C2H5* + O* → C2H4* + OH* step on the (10-15) surface of Ru | harmonic transition-state theory on rev-vdW-DF2 (remark: this method missed its lab check on barriers) | base-10 logarithm of the per-site forward rate constant in s⁻¹ at 200 °C and unit coverages: -0.3 | base-10 logarithm of the per-site forward rate constant in s⁻¹ at 300 °C and unit coverages: 2.1 | base-10 logarithm of the per-site forward rate constant in s⁻¹ at 400 °C and unit coverages: 3.7 | log10 of the reverse rate coefficient in s⁻¹ per surface site at 300 °C, for unit coverages of the reacting species: 0.7
the reaction CCCCC* → CCC* + C2* on Si-terminated CoSi2(111) | harmonic transition-state theory on rev-vdW-DF2 (remark: this method missed its lab check on barriers; the surface itself rearranges) | log₁₀ of the forward rate constant kf (s⁻¹) at 200 °C: -3.4 | log₁₀ of the forward rate constant kf (s⁻¹) at 300 °C: -0.5 | log₁₀ of the forward rate constant kf (s⁻¹) at 400 °C: 1.6 | log10 of the reverse rate coefficient in s⁻¹ per surface site at 300 °C, for unit coverages of the reacting species: 6.1
the reaction (CH3)3CN* → CH3C(CH2)(CH3)N* + H* on Mo(111) | harmonic transition-state theory on rev-vdW-DF2 (remark: this method missed its lab check on barriers) | log₁₀ of the forward rate constant kf (s⁻¹) at 200 °C: 7.3 | log₁₀ of the forward rate constant kf (s⁻¹) at 300 °C: 8.2 | log₁₀ of the forward rate constant kf (s⁻¹) at 400 °C: 8.8 | log10 of the reverse rate coefficient in s⁻¹ per surface site at 300 °C, for unit coverages of the reacting species: 5.3
NH(a) → H(a) + N(a) on the Rh(111) surface with a preadsorbed NH layer of areal density 6.0 nm⁻², 1.01 nm² cell | harmonic transition-state theory on rev-vdW-DF2 (remark: this method missed its lab check on clean surfaces' barriers; the layer rearranges into a higher form than its reference, and a lower one may exist) | log₁₀ of the forward rate constant kf (s⁻¹) at 200 °C: 2.5 | log₁₀ of the forward rate constant kf (s⁻¹) at 300 °C: 4.5 | log₁₀ of the forward rate constant kf (s⁻¹) at 400 °C: 5.8 | log10 of the reverse rate coefficient in s⁻¹ per surface site at 300 °C, for unit coverages of the reacting species: 4.1